Simulation summary

formula  space group  case  functional  remark  result
tetragonal MnCdS2  P-4m2, #115  using the MnCoS2 cell parameters  r2SCAN+rVV10  -  spectral reflectance at 589 nm 28.27 %; refractive index n (λ = 589 nm) 3.255; imaginary part of the refractive index at 589 nm 0.216; refractive index n (λ = 193 nm) 2.310; imaginary part of the refractive index at 193 nm 1.418
tetragonal ZrMn2Zn3  P4/mmm, #123  -  r²SCAN  -  DOS within ~0.4 eV of E_F 0.503 states/eV per atom; maximum local spin moment 3.896 Bohr magnetons
SiGe7  P-4m2  at 3 GPa  r²SCAN  -  computed lowest direct band-gap energy E_dir 0.759 eV
tetragonal Ba2GaAgO4  P4/mmm, #123  using the Ba2ScAgO4 cell parameters  r²SCAN  -  elastic stiffness coefficient c33 127.3 GPa; elastic stiffness coefficient c44 22.54 GPa; isotropic Poisson ratio (VRH) 0.285; longitudinal sound velocity v_l (polycrystalline) 4.234 km s⁻¹; transverse elastic wave velocity in the polycrystal 2.321 km s⁻¹; Θ_D (elastic) 294.4 K
orthorhombic Rb2Ag2HfSe4  C222, #21  -  PBEsol  -  ΔE_f -0.95 eV per atom
Zr2PtCo3Si4  P-4m2  -  PBEsol  without LO-TO splitting  ω_max(Γ) 493 1/cm
monoclinic Al5NAs2Sb2  Cm, #8  under an applied pressure of 2 GPa  MS-B86bl  -  spectral reflectance at 589 nm 29.45 %; refractive index n (λ = 589 nm) 3.348; imaginary part of the refractive index at 589 nm 0.279; refractive index n (λ = 193 nm) 1.349; imaginary part of the refractive index at 193 nm 2.509
Cd2Mg3S3Se2  Imm2  -  PBEsol  -  conduction-band effective mass 0.18 m_0